First-principles data

tetragonal Zn₃BeTe₄ [I-42m], Pm_Zn, position 2a, x/a = 0, y/b = 0, z/c = 0
functional: r2SCAN+rVV10 with HSE06 band edges
number of unpaired non-4f electrons (q = +1): 0.00
number of unpaired non-4f electrons (q = 0): 1
number of unpaired non-4f electrons (q = -1): 0.00
number of unpaired non-4f electrons (q = -2): 1

monoclinic PdS₂O₇ [P2₁/c], neutral V_O, Wyckoff position 4e at (0.25, 0.75, 0.71), O-rich limit
functional: r2SCAN meta-GGA
E_f (unrelaxed): 2.68 eV
variation of the total magnetic moment: 0.0 μ_B

foordite (SnNb₂O₆), Oᵢ, in the growth environment that most promotes this defect
functional: r2SCAN with HSE06 band edges
remark: further charges may be stable
E_form (EF at midgap): 1.88 eV

tetragonal Fe₇Ir [P4/mmm], (101) face, top layer 2 Fe, then 2 Fe and FeIr
functional: r2SCAN meta-GGA
E_vac − EF: 3.67 eV

Sr3Ge2As4 [P21/c], (10-1) surface, ending in Ge over GeAs, from the bulk band edges
functional: r2SCAN+rVV10
valence band maximum below the vacuum level: 4.05 eV

tetragonal Zn₄TeSe₂S [I-42m], neutral V_Te, at the Te-rich extreme
functional: r2SCAN meta-GGA
E_f (unrelaxed): 4.32 eV
variation of the total magnetic moment: 0.0 μ_B

Ge₀.₈₈₁Sn₀.₁₁₉O₂ [P4₂/mnm], random solid solution
functional: r2SCAN meta-GGA
average Sn–O bond length: 2.02 Å
average Ge–O bond length: 1.90 Å

ZrTa2C3 [Immm], (001) surface, ending in half a plane of ZrC over TaC
functional: r2SCAN meta-GGA
mean tensile surface stress (τ11 + τ22)/2: 2.6 N/m